Calculated properties

| Crystal | Symmetry | Case | Theory | Remark | Result |
|---|---|---|---|---|---|
| Ga2SiS | I-42d, no. 122 | +1% strain applied along the [100] axis | r2SCAN-L | - | strain energy Es 0.513 meV/atom; uniaxial stress (tension positive) 0.686 GPa |
| Ca2SF2 | P-3m1, no. 164 | - | DFT-r2SCAN | - | calculated minimum direct band gap 4.051 eV |
| InAl2P3 | P3m1 | - | DFT-r2SCAN | - | a-axis lattice constant 3.967 Å; lattice constant c 9.741 Å; ρ_calc 3.273 g cm⁻³; average nearest-neighbor distance ⟨dNN⟩ 2.391 Å; minimum first-shell distance around P 2.351 Å; longest P bond length in the first coordination shell 2.553 Å |
| BaSbH | R3m | - | r2SCAN-L | - | conduction-band effective mass 0.41 m_e |
| LuSc3S4F4 | I4mm, no. 107 | under biaxial strain of +2.25% in the (110) plane | DFT-HSE06 | - | calculated bandgap energy 1.59 eV |
| Sc4PSe3 | Pm-3m, no. 221 | under biaxial strain of +1% in the (111) plane | DFT-PBEsol | without LO-TO splitting | highest phonon wavenumber at q = 0 (without LO–TO splitting) 289 cm⁻¹ |
| Au2In3Sn | R3m | - | DFT-HSE06 | - | near-Fermi-level density of states (DOS, window half-width ≈ 0.2 eV) 0.323 states/eV per atom |
| CdIn5 | P4/mmm, no. 123 | - | vdW-DF3-opt2 | - | calculated bandgap energy 0.00 eV |
| BaMgZrSe4 | P4/nbm, no. 125 | under biaxial strain of +2.4% in the (001) plane | DFT-PBEsol | - | lowest zone-center optical phonon frequency (negative if imaginary) 35.00 cm⁻¹; average ε∞ 5.226; directionally averaged long-wavelength refractive index 2.286; birefringence n∥ − n⊥ relative to the optic axis -0.077 |
| Cs2MgI2Cl2 | I4/mmm | -2.25% uniaxial strain along [100], other dimensions held | PET-MAD-S 1.6 (machine-learned potential) | - | strain energy Es 1.987 meV/atom; uniaxial stress (tension positive) -0.789 GPa |
| Rh3CuAl4 | P4/mmm | - | DFT-r2SCAN | - | electrical resistivity at 300 K 5.9 uOhm cm |
| ZrNiAgAl | P-6m2 | - | DFT-r2SCAN | - | ρ_calc 7.172 g cm⁻³; average nearest-neighbor distance ⟨dNN⟩ 2.607 Å; a-axis lattice constant 4.282 Å; lattice constant c 8.305 Å; average distance from the Ag site to its 11 nearest neighbors 2.780 Å |